Within RPBE, CH₃ on a distorted clean cubic TaN(100) surface (coverage 0.65 per nm², intact) (remark: the thin slab distorts; the surface is metastable, as it has a lower form) is found to have a shortest adsorbate–surface C–Ta distance of 2.24 angstrom.